Simulation summary

compound; symmetry; case; functional; result; expt.
ordered Mg0.25Cd0.25Zn0.5S; I-42m, no. 121; -1.5% uniaxial strain along [110]; PBEsol; "lowest zone-centre optic mode frequency (negative when imaginary) 72.61 cm-1; mean high-frequency relative permittivity 5.597; polarization-averaged long-wavelength refractive index 2.366"; -
ordered Zn1.5Cd0.5OS; C2, no. 5; +3% biaxial strain in the (001) plane, other dimensions held; PBEsol; lowest zone-centre optic mode frequency (negative when imaginary) 81.44 cm-1; -
Mg2SiO4; Cmc21; -; r²SCAN; "lowest zone-centre optic mode frequency (negative when imaginary) 104.4 cm-1; mean high-frequency relative permittivity 3.085; polarization-averaged long-wavelength refractive index 1.756"; Mg2SiO4 (olivine): refractive index 1.651 (at 589 nm, mean index)
Sc2ZnAl; P4/mmm, no. 123; +2% biaxial strain in the (110) plane; PBEsol; lowest zone-centre optic mode frequency (negative when imaginary) 147.0 cm-1; -